Compound  Case  Theory  Remark  C_Q(¹¹⁵In) [MHz]
amorphous InGaZnO4 (cooled at 3 K/ps)  In atom (bonded to 6 O at 2.10 to 2.26 Å), defect-free, quenched sample 7  LAK on r2SCAN geometries  such values missed their lab check, which had only other elements; a learned potential made the glass  187